First-principles data

formula, space group, theory, ε_∞
TaO₂(ClO₂), P2, r2SCAN, 4.07